Simulation summary

amorphous InZnO_x (In/Zn = 2/1), In atom (neighbours O at 2.08, 2.11, 2.14, 2.29, 2.38 and 2.53 Å; nearest metal In at 3.15 Å; 2.24 Å from the defect) at an O vacancy (charge +2; the missing O was bonded to 3 In; nearest metals In at 2.0 Å, In at 2.0 Å, In at 2.2 Å, In at 3.4 Å and In at 3.4 Å) by HSE06 on r2SCAN geometries (remark: such values missed their lab check, which had only other elements; a learned potential made the glass) => ¹¹⁵In nuclear quadrupole coupling constant (C_Q) 224 MHz, asymmetry parameter of the nuclear quadrupole interaction 0.58
amorphous In-Zn oxide (In:Zn = 5:1), In atom (bonded to 6 O at 2.13 to 2.28 Å) (the higher in coupling of 2 such), defect-free, quenched sample 5 by r2SCAN with semicore states (remark: such values missed their lab check, which had only other elements; a learned potential made the glass) => ¹¹⁵In nuclear quadrupole coupling constant (C_Q) 234 MHz